Calculated properties

- near-interface indium vacancy at the Al2O3/In0.5Ga0.5As(001) interface with cation termination, 6.4 Å into the In0.5Ga0.5As from interface 2, the lower cation-terminated (001) face of In0.5Ga0.5As against Al2O3, at a site bonded to 4 As: HSE06 (remark: one site in one model; one charge is only metastable; the defect moves or rebonds away from this site; this method missed its lab check; includes rebonding) trap energy ET − Ev in In0.5Ga0.5As band-edge reference, vertical transition +2 → +1 0.34 eV, E(q = +1, geometry of q = +2) − E(q = +1, relaxed geometry) 0.63 eV, configuration coordinate displacement ΔQ for the +2/+1 transition 11.6 amu^½ Å
- In at the P site near the interface of pseudomorphic In0.5Ga0.5As on an InP(001) substrate, 8.1 Å into the InP from interface 1, site bonded to 4 In: HSE06 (remark: one site in one model; this method missed its lab check) trap energy ET − Ev in In0.5Ga0.5As band-edge reference, vertical transition +1 → 0 0.41 eV, E(q = 0, geometry of q = +1) − E(q = 0, relaxed geometry) 0.26 eV, trap energy ET − Ev in In0.5Ga0.5As band-edge reference, vertical transition 0 → +1 -0.08 eV, E(q = +1, geometry of q = 0) − E(q = +1, relaxed geometry) 0.23 eV, configuration coordinate displacement ΔQ for the +1/0 transition 3.2 amu^½ Å